{"compound": "MnAu2", "space_group": "No. 139", "system": "on the lattice of TiAu2", "method": "LDA", "net magnetic moment μ [μB/atom]": 1.28, "lab value": "unstrained MnAu2 (I4/mmm): saturation moment per atom 1.16 μB (in a saturating field, field-induced ferromagnetic state, above 20 kOe)"}
{"compound": "In3AlP3Sb", "space_group": "No. 8", "method": "LDA", "calculated band gap [eV]": 0.00}